Calculated properties

H/GaN(000-1), reaction NH2(g) + H* → NH3(g) (abstraction by a radical) at a surface N atom, 3/4 ML H, 1.05 nm² supercell
functional: r2SCAN+rVV10
N-H distance at the transition state (a bond that the reaction forms): 1.26 Å
N-H distance at the transition state (a bond that the reaction breaks): 1.25 Å
lower bound on the transition state's imaginary frequency: 1479 cm-1

Si-site Al complexed with H in the vicinity of the interface between SiO2 and basal-plane 4H-SiC, distance from interface 1 5.9 Å, within 4H-SiC, (0001) Si-face in contact with SiO2
functional: HSE
remark: one site in one model
net spin moment (charge state 0): 0.00 μB

adsorbate-free Cu(111) surface, ordered monolayer of the phosphonic acid C12H27O3P (R-PO(OH)2 → RPO3* + H2, R = dodecyl), areal density 5.21 nm⁻², 2-molecule supercell
functional: rev-vdW-DF2
remark: not checked against measurements; the molecules pull a cation off the surface, and may etch it
reaction energy per molecule (from the uncoated surface and the gas, negative if favourable): -1.35 eV
reaction energy per area (from the uncoated surface and the gas, negative if favourable): -7.0 eV/nm²

a-In-Ga-O (cation ratio In:Ga = 2:1), O atom (bonded to 3 In and 1 Ga; to 3 In without the defect; 3.60 Å from the defect) at an O vacancy holding one H (charge -1; as H on metal; the missing O was bonded to 2 In and 1 Ga; nearest metals Ga at 1.6 Å, In at 1.9 Å, In at 2.4 Å, In at 3.1 Å and Ga at 3.1 Å)
functional: LAK on r2SCAN geometries
remark: such values missed their lab check; a learned potential made the glass; metals trap two of the electrons, and in HSE06 such forms are almost never as stable as charge +1
quadrupole coupling C_Q of ¹⁷O: 2.11 MHz

Mo (molybdenum) (Im-3m), random distribution of F on the Mo sublattice, concentration of 12.0 per 100 host sites, no thermal vibrations, isotropic average
functional: r2SCAN + Kubo-Greenwood on PBEsol geometries
remark: the lattice partly rebuilt itself on relaxing
residual resistivity: 90.1 μΩ cm
residual resistivity per defect concentration: 7.5 μΩ cm per % of sites

bare Ru(0001), band of the antisymmetric N-C stretch of CH3 bonded to N (mixed with the rock of CH3 bonded to N; one mode per cell) at the reacting site before the step SiMe3* → SiMe2* + Me* (earlier: SiMe3(NMe2) dissociates at its bond to NMe2), 1.0 nm² cell
functional: rev-vdW-DF2
remark: such values missed their lab check in r2SCAN+rVV10
harmonic wavenumber: 1107 cm-1

Ge(110) with one H on each top Ge atom, removal of one surface atom as GeH(g), periodic surface cell, 1.36 nm² in area
functional: RPBE//r2SCAN+rVV10
remark: not checked against measurements; an upper bound
removal energy (at the easiest site found, with any ligands taken from the surface): 4.00 eV

Al(C2H5)3* ⟶ Al(C2H5)2* + C2H5* on Al/Ir-terminated IrAl(110) with an F areal density of 9.8 atoms per nm², slab area 1.02 × 10⁻¹⁴ cm² per cell
functional: harmonic transition-state theory on RPBE//rev-vdW-DF2
remark: the layer has a lower arrangement that the search missed; the saddle has no imaginary mode on a rigid slab; the surface itself rearranges; the search may have missed a lower arrangement of the layer; may include a further rebuilding of the surface; any barrier to entering the layer is left out; may be too fast, as any rise to the separated fragments isn't counted
log10 of the reaction probability per collision from the gas (300 °C, if the layer doesn't block it): -8.7

OH-terminated amorphous SiO2 (4.1 OH nm⁻²), etch step (*O)3SiF + PF5(g) → (*O)2SiF2 + *OPF4 (PF5 breaking the Si-O back bond), central Si with r(Si–F) = 1.58 Å and r(Si–O) = 1.60, 1.61, 1.63 Å before reaction, scissile bond 1.60 Å, A_cell = 1.45 nm²
functional: r2SCAN+rVV10
remark: one patch of a glass that a learned potential made; one site of one small amorphous model; the reference surface relaxed to a lower form; the surface is metastable, as it has a lower form
length of the new Si-F bond in the product: 1.56 Å
length of the new O-P bond in the product: 1.56 Å

polar orthorhombic (Pca21) HfO2 with Y on 12.5% of the cation sites and Mo on 6.25% of the cation sites, zero external stress, single Hf26Y4Mo2O64 SQS cell, concerted ferroelectric switching via tetragonal geometry
functional: r2SCAN+rVV10
remark: not checked against measurements; probably an upper bound
switching barrier: 37.1 meV per formula unit

rhombohedral (R3m) InGaZnO4 in which 4% of the Zn is replaced by Sn ([Sn] = 4.9×10²⁰ cm⁻³), layered Ga/Zn ordering, periodically repeated neutral impurities, r2SCAN lattice of the pure host crystal, spin-orbit coupling not included
functional: r²SCAN
remark: the same calculation in HSE06 missed its lab check
computed change in the band gap (undoped host with as many electrons in jellium): -0.002 eV
rise of the absorption edge (undoped host with as many electrons in jellium): 1.145 eV
optical effective mass (undoped host with as many electrons in jellium): 0.413 m_e
unscreened plasma energy (undoped host with as many electrons in jellium): 1.81 eV

ZnSe (zinc selenide), Ge_{Zn}, q = +2
functional: r²SCAN
displacement of Ge from the lattice site: 0.00 Å

a single W adatom on Rh(111) under 1.5% of biaxial compression
functional: r2SCAN+rVV10
remark: this method missed its lab check on metal adatoms; the slab's magnetism may be an artefact
adsorption energy from the free atom (negative if bound): -6.211 eV

the first transition state in the aqueous cleavage of the Sc-N bond of Sc(OH)F(H2O)-NHSc(OH)2(H2O) (a cluster model of ScN) by HF2⁻, 3 further explicit waters, etchant at 1 mol/L, a path on which the metal first binds the new group; at this point: Sc-F forms
functional: ωB97M-V/SMD//B3LYP-D4
Sc-N Wiberg bond order (bond to the leaving group): 0.47
intrinsic atomic orbital charge on the central Sc: 1.46 e
intrinsic atomic orbital charge on the leaving N: -1.02 e
Sc-F Wiberg bond order (forming bond): 0.11

wurtzite AlN (P63mc), Ca on Al's site next to Y on Al's site, charge +1, spin 1, about Cs symmetry, nucleus: Ca with 5 N at 2.19 to 2.69 Å, part of the defect, 2.21 Å from the atom with the most spin
functional: r2SCAN on HSE06 geometries
net spin on the atom (in its Voronoi cell): 0.097 electrons

monoclinic HfO2 (P21/c), N on O's site next to Ti on Hf's site, charge -1, on the O site with 4 Hf at 2.14 to 2.25 Å, atom: Hf with 6 O at 2.04 to 2.25 Å and 1 N at 2.16 Å, 2.2 Å from the defect
functional: HSE06 ΔSCF on r2SCAN geometries
remark: such values missed their lab check, which had only other elements; the frozen core may make Hf's shifts 10 to 20% too large
core-level Hf 4f binding-energy shift (relative to the perfect crystal): -0.61 eV

ZnTe (zinc telluride), Sc_{Zn}, total magnetic moment 0 μB for q = +1 and 1 μB for q = 0
functional: r²SCAN
remark: such values missed their lab check
relaxation energy (charge +1, from the geometry of charge 0): 0.14 eV
Huang Rhys factor (charge +1, from the geometry of charge 0): 8.2
effective phonon energy (charge +1, along the +1/0 configuration coordinate): 16 meV
relaxation energy (charge 0, from the geometry of charge +1): 0.14 eV
Huang Rhys factor (charge 0, from the geometry of charge +1): 8.0
effective phonon energy (charge 0, along the +1/0 configuration coordinate): 16 meV

outward diffusion of hydrogen at the Ni-terminated δ-Ni2Si(100) surface, lattice setting b < a < c, most weakly held atom of the H overlayer at 9.6 × 10¹⁴ atoms/cm² (5 per cell), the remaining atoms left on the surface, initial state the most stable site at depth 2.15–4.3 Å, final state the most stable site at depth ≤ 2.15 Å
functional: BEEF-vdW on rescaled rev-vdW-DF2 geometries
remark: not checked against measurements; not the effective barrier, as the route passes a lower minimum that would trap the atom
energy of the saddle point relative to the starting site (without zero-point energy): 0.38 eV

clean Si(001)-2×1, band of the Si-Ge stretch of GeH3 bonded to Si (mixed with the motion of the slab's own bonds; one mode per cell) at the reacting site after the step GeH4(g) → GeH3* + H* (at the two atoms of one dimer (bare Si and bare Si)), 2.4 nm² cell
functional: GGA-PBEsol
remark: not checked against measurements; the product may have lower forms; rough, from few k-points
infrared intensity (per cell, summed over both in-plane directions): 0.2 km/mol

ferroelectric LiNbO3 (R3c), interstitial Ag
functional: r²SCAN
remark: the guest may have taken a host atom's site
distance from the Ag atom to its nearest neighbour, O (charge +5): 1.99 Å
distance from the Ag atom to its nearest neighbour, O (charge +4): 2.03 Å
distance from the Ag atom to its nearest neighbour, O (charge +2): 2.11 Å
distance from the Ag atom to its nearest neighbour, O (charge +1): 2.16 Å

Mo3Si (trimolybdenum silicide) (Pm-3n), Ru_{Si}
functional: r²SCAN
remark: not checked against measurements
solution energy (against bulk Ru and bulk Si): 1.85 eV

hydroxylated (0001) surface of α-Al2O3 with a bridging OH density of 15.3 nm⁻², C atom (in C4H10O2Si; bonded to 3 H and C; one of 2 alike) of the adsorbed product of the step O-H* + O-Si(OEt)3* → (O)2Si(OEt)2* + EtOH (earlier: Si(OEt)4 binds at O-H and loses OEt as EtOH), surface coverage 0.73 nm⁻²
functional: r2SCAN on r2SCAN+rVV10 geometries
remark: the product may have lower forms
Bader charge of C (ground state): -0.03 e
Bader charge of C (with the core hole, counting its charge): -1.12 e
adsorbate's gain of Bader electrons with the core hole (which overstates the charge transfer): 0.09
range of the initial-state C 1s shifts over the like atoms (highest less lowest): 0.18 eV

bare GaAs(110), band of the symmetric C-H stretch of CH3 bonded to N (2 modes per cell) at the reacting site after the step SiMe3(NMe2) → SiMe3* + NMe2*, 1.4 nm² cell
functional: r2SCAN+rVV10
remark: the product may have lower forms
harmonic wavenumber (intensity-weighted mean): 2917 cm-1
anharmonic wavenumber (Morse estimate): 2786 cm-1
harmonic wavenumber with D in place of H: 2096 cm-1

the intermediate in the aqueous cleavage of the Si-O bond of Si(OH)2F-OSi(OH)3 (a cluster model of SiO2) by HF2⁻, 2 further explicit waters, etchant at 1 mol/L, associative path; at this point: adduct
functional: B3LYP-D4/C-PCM
Si-O distance (bond to the leaving group): 1.656 Å

fluorinated bixbyite In2O3(111), with 3.4 F per nm², ligand transfer F* + Hacac → acac* + HF, which hands acac to a top In atom (originally bonded to 3 O and 3 F), 1.78 nm² cell
functional: rev-vdW-DF2//r2SCAN+rVV10
remark: not checked against measurements; the ligand ends on another atom
reaction energy (from the most strongly bound state found to the separated products): 1.03 eV

hexagonal lanthana, (Y_{La}–O_{i}) defect complex, charge -2, on the O site with 4 La at 2.37 to 2.45 Å, atom: O with 4 La at 2.26 to 3.06 Å and 4 O at 2.69 to 2.85 Å, part of the defect
functional: HSE06 ΔSCF on r2SCAN geometries
remark: such values missed their lab check
core-level O 1s binding-energy shift (relative to the mean over O's sites in the perfect crystal): -0.73 eV

bare RuAl(110) surface, ordered monolayer of the thiol C11H24OS (R-SH → RS* + ½ H2, R = 11-hydroxyundecyl), areal density 5.32 nm⁻², 2-molecule supercell
functional: rev-vdW-DF2
remark: this kind of calculation missed its lab check; r2SCAN+rVV10's magnetism here may be an artefact; such changes were mostly too negative
change in work function on coating: -0.14 eV

SiH4 adsorbed on Co/Si-terminated CoSi(100) precovered with 3.4 CH2CHCH2 per nm², 1.17 nm² cell
functional: rev-vdW-DF2
remark: this method missed its lab check on clean surfaces; the layer rearranges into a higher form than its reference, and a lower one may exist; it may split as it lands
adsorption energy (negative if bound): -0.77 eV
change in adsorption energy from the clean surface (positive if weaker): 0.30 eV

WN (Pm-3m), Ar migration by the interstitial mechanism, at rest Ar takes a site of N and pushes that atom out, under 1 bar of Ar, as if the solution stayed dilute and no compound formed
functional: r2SCAN + harmonic transition-state theory
remark: not checked against measurements; the lowest interstitial has a host atom off its site, which may take a high barrier to reach; in the undisturbed crystal it would dissolve less, bind to vacancies much more strongly and perhaps move faster; the small cell strains the interstitial, raising its energy; one saddle of the network is mostly a move of host atoms, with an assumed prefactor; a lower path may have been missed; reaching this path from the most stable site may cost more
log10 of the permeability in atoms/(m s) (100 °C): -161.6
log10 of the permeability in atoms/(m s) (400 °C): -82.8
log10 of the permeability in atoms/(m s) (800 °C): -46.3

zinc-blende Si0.5Ge0.5, Au_{Si}, an ordered alloy, charge +1, spin 1, about C1 symmetry, nucleus: Si with 4 Ge at 2.38 to 2.40 Å, 3.99 Å from the atom with the most spin
functional: PBEsol on HSE06 geometries
remark: the ground state is unsure
net spin on the atom (in its Voronoi cell): 0.037 electrons

cyclo[CCCHCHCHCH] on Si/Ti-terminated (131)-oriented TiSi2 (C54 structure type, axes chosen so that a < b < c)
functional: rev-vdW-DF2
net Bader charge on the adsorbate: -1.82 e
work function change on adsorption (one adsorbate per 1.11 nm²): -0.25 eV
highest harmonic wavenumber of the adsorbate: 3098 cm-1

perovskite BaTiO3 with 4 La for Ba and 4 Al for Ti in 8 formula units, one quasi-random cell, stress-free, space group Cc, pseudocubic axes a ≤ b ≤ c
functional: LDA
remark: not checked against measurements; includes local shifts around the defects
mean polar displacement of Ti along a: 0.001 Å
mean polar displacement of Ti along b: 0.001 Å
mean polar displacement of Ti along c: 0.005 Å
ionic polarization from formal charges: 1.0 μC/cm²